First-principles data

When a monoclinic Ni3Te2(100) slab [No. 11] is calculated with r2SCAN+rVV10, the electron work function is 4.53 eV.
When the (110) surface of Zr3Al2O [P4/mbm] is calculated with r2SCAN, the electron work function is 3.22 eV.
When the (10-10) surface of MnAl2Si [P63/mmc] is calculated with r2SCAN, the electron work function is 4.53 eV.
We ran r2SCAN on a ullmannite-type NiSbSe(100) slab (no spin) and found that its electron work function is 4.74 eV.
We ran r2SCAN+rVV10 on a monoclinic KSrN4(112) slab [No. 12] and found that its electron work function is 1.26 eV.
When a FeB-type zirconium monosilicide(210) slab is calculated with r2SCAN, the electron work function is 4.13 eV.
When an orthorhombic Pd3Au2H(010) slab [No. 44] is calculated with r2SCAN, the electron work function is 5.29 eV.
We ran r2SCAN on a hexagonal NbVGeC(10-10) slab [No. 186] and found that its electron work function is 4.01 eV.
We ran r2SCAN on a monoclinic Ce2CoSi2(11-3) slab [No. 12] and found that its electron work function is 3.10 eV.
When the (001) surface of PaP2 [P4/nmm] is calculated with r2SCAN+rVV10, the electron work function is 4.78 eV.
When a hexagonal HfMnGe(20-21) slab [No. 189] is calculated with r2SCAN, the electron work function is 4.06 eV.
We ran r2SCAN on an orthorhombic TaWB(150) slab [No. 63] and found that its electron work function is 4.79 eV.
When the (11-2) surface of Cu5Sn [C2/m] is calculated with r2SCAN, the electron work function is 4.71 eV.
When a tetragonal CaMg4Sn2(201) slab [No. 136] is calculated with r2SCAN, the electron work function is 3.68 eV.
We ran r2SCAN on a tetragonal FeCo4(210) slab [No. 87] and found that its electron work function is 4.60 eV.
When a monoclinic Pd4AuB(111) slab [No. 12] is calculated with r2SCAN, the electron work function is 5.08 eV.
When a tetragonal Ti2ReB2(301) slab [No. 127] is calculated with r2SCAN, the electron work function is 4.10 eV.
When a tetragonal Cu8As(310) slab [No. 139] is calculated with r2SCAN, the electron work function is 4.58 eV.
When a tetragonal Ta5Ga3(001) slab [No. 140] is calculated with r2SCAN, the electron work function is 4.06 eV.
When the (10-10) surface of HoScOs [P-62m] is calculated with r2SCAN, the electron work function is 2.96 eV.
We ran r2SCAN on the (01-11) surface of Sc3AgGa2 [P-3m1] and found that its electron work function is 3.46 eV.
We ran r2SCAN+rVV10 on a rhombohedral Sc3MgAu4(11-20) slab [No. 166] and found that its electron work function is 3.86 eV.
When an orthorhombic Nd2Rh3Al9(010) slab [No. 63] is calculated with PBEsol, the electron work function is 3.45 eV.
We ran r2SCAN on a hexagonal TiV2GaC2(10-10) slab [No. 194] and found that its electron work function is 4.25 eV.